First-principles data

Ga3BP4 (space group P-4m2) by r²SCAN -> formation energy -0.35 eV/atom
Pb2CdS2Se (space group Cm, #8) by LDA (remark: doubtful: it includes the strain energy of another functional's geometry) -> formation energy -0.52 eV/atom
Mg2HgSn (space group Fm-3m) by HSE -> formation energy -0.18 eV/atom
Hf4N (space group Pm-3m) by r²SCAN -> formation energy -0.80 eV/atom
MgCd7SSe7 (space group P3m1) by HSE -> formation energy -0.85 eV/atom
Zn2TiSnO6 (space group R3) by HSE -> formation energy -2.03 eV/atom
Pd3TeSe5 (space group P3m1) by LDA (remark: doubtful: it includes the strain energy of another functional's geometry) -> formation energy -0.32 eV/atom
Zn2Cd2STe3 (space group C2, #5) by HSE -> formation energy -0.65 eV/atom
NaLiIn2Se4 (space group I-4) by MS2 (remark: doubtful: it includes the strain energy of another functional's geometry) -> formation energy -0.88 eV/atom
MnFe2Hf3Sb6 (space group P-31m, #162) by GGA-PBEsol -> formation energy -0.25 eV/atom
Ba2OS (space group R-3m, #166) by optB88-vdW -> formation energy -2.74 eV/atom
Sn2Ge3S2Se3 (space group R3m, #160) by BEEF-vdW (remark: doubtful: it includes the strain energy of another functional's geometry) -> formation energy -0.32 eV/atom
Cs2K2Mg4SbAs3 (space group I4mm, #107) by r²SCAN -> formation energy -0.80 eV/atom
Ti6Nb2Pd3Pt (space group I4mm, #107) by r²SCAN -> formation energy -0.45 eV/atom
CoS (space group F-43m, #216) by GGA-PBEsol -> formation energy -0.41 eV/atom [expt.: CoS (phase not stated): formation enthalpy = -80.75 kJ/mol (precipitated)]
Cd4SnSe5 (space group I4/mmm, #139) by MACE-MPA-0 (machine-learned potential) -> formation energy -0.48 eV/atom
CdGePSb (space group I212121, #24) by GGA-PBEsol -> formation energy 0.03 eV/atom
CsRbK2BeAs2 (space group R3m, #160) by HSE -> formation energy -0.46 eV/atom
RhPt (space group R-3m) by HSE (remark: doubtful: it includes the strain energy of another functional's geometry) -> formation energy 0.00 eV/atom
SnGeN2 (space group I-42d, #122) by BEEF-vdW -> formation energy 0.36 eV/atom
In4Se3S3 (space group Cm, #8) by HSE06+D3(BJ) -> formation energy -0.71 eV/atom
ThOsH6 (space group R-3m, #166) by GGA-PBEsol -> formation energy -0.45 eV/atom
Nb5CN4 (space group P-6m2, #187) by GGA-PBEsol -> formation energy -1.13 eV/atom
SnPb3Ge4Si4 (space group P1, #1) by r²SCAN -> formation energy 0.19 eV/atom
Mg5STe4 (space group R3m) by r²SCAN -> formation energy -1.14 eV/atom
HfTa2W3C6 (space group P4/mmm, #123) by r2SCAN+D3(BJ)-ATM -> formation energy -0.33 eV/atom
RbCdSbCl6 (space group P312, #149) by PET-OMat-S+D3(BJ) (machine-learned potential) -> formation energy -1.47 eV/atom
LiAgCl2 (space group P-4m2, #115) by r²SCAN -> formation energy -1.32 eV/atom
Fr2BiP2 (space group Fmmm, #69) by PET-MAD-S 1.6 (machine-learned potential) -> formation energy -0.41 eV/atom
Be4S3O (space group P-43m, #215) by MACE-MPA-0 (machine-learned potential) -> formation energy -1.38 eV/atom
TlCdInCl6 (space group P312) by LAK (remark: doubtful: it includes the strain energy of another functional's geometry) -> formation energy -1.50 eV/atom
B5N3PAs (space group Imm2) by HSE -> formation energy -0.32 eV/atom